| compound | symmetry | functional | μ_0M (r2SCAN) [T] |
|---|---|---|---|
| LuCo2 | P6_3/mmc | r²SCAN | 0.67 |
| MgReO3 | R-3 | r²SCAN | 0.00 |